DFT results

crystal	case	theory	remark	lowest harmonic frequency in the band [cm^-1]	ω_harm (highest mode of the band) [cm^-1]
OH-terminated α-cristobalite SiO2(101) with 4.9 single Si-OH groups per nm²	band of the bend of OH bonded to Si (mixed with the bend of OH bonded to Ga; the lower in wavenumber of 2 such; 2 modes per cell) at the reacting site before the step Ga-O-H* + HfCl4 → Ga-O-HfCl3* + HCl (earlier: GaMe3 binds at O-H and loses Me as CH4, then H2O replaces the grafted group's Me with OH, releasing CH4 (twice)), supercell cross-section 1.6 nm²	r2SCAN+rVV10	such values missed their lab check in r2SCAN+rVV10	856	867
β-phase Si3N4 (0001) surface with areal densities of 6.0 NH2/nm² and 6.0 NH/nm²	band of the twist of NH2 bonded to Hf and Si (mixed with the wag of NH2 bonded to Hf and Si; 2 modes per cell) at the reacting site before the step N-H* + N-HfCl3* → (N)2HfCl2* + HCl (earlier: HfCl4 binds at N-H and loses Cl as HCl), supercell cross-section 1.5 nm²	r2SCAN+rVV10	such values missed their lab check in r2SCAN+rVV10	963	978